DFT (PBEsol) predicts that Y2V2CSi2 (No. 12) has a cell volume per atom of 16.4 Å^3/atom.